First-principles data

Q: What does PBE+D3(BJ) give for neutral antisite selenium on the sulfur sublattice (next to 3 Mo) in TaMoS2Se2 (#156) (supercell size: 24 atoms)?
A: The mean outward shift of the defect site's first shell of neighbours is 0.028 Å and the largest shift of a host atom is 0.028 Å.